| compound | symmetry | case | method | net moment [μB per atom] |
|---|---|---|---|---|
| WCo3 | No. 221 | - | LDA | 0.00 |
| Cu2NBr | No. 156 | lattice parameters set to Ni2NBr values | GGA-PBE | 0.17 |
| PtCo3SiS2 | No. 166 | under an applied pressure of 15 GPa | GGA-PBE | 0.28 |
| MnS | P63/mmc | - | HSE03 | 0.00 |
| Fe5Co3Pt2 | No. 123 | - | r²SCAN | 2.16 |
| Ce2NAs | No. 156 | - | PBE0 | 0.50 |
| RuCo3Si4 | No. 146 | -1% equibiaxial strain in (0001) | GGA-PBE | 0.12 |
| Mg3LaMn4O12 | Im-3 | - | PBE+U | 0.65 |